First-principles data

| formula | case | functional | remark | transition level above valence band (0/-1) [eV] | transition level below conduction band (0/-1) [eV] | transition level above valence band (-1/-2) [eV] | transition level below conduction band (-1/-2) [eV] |
|---|---|---|---|---|---|---|---|
| sinoite (Si<sub>2</sub>ON<sub>2</sub>) | beryllium replacing silicon (BeSi) | HSE06 | the host's gap may be too narrow | 1.36 | 5.24 | 2.00 | 4.59 |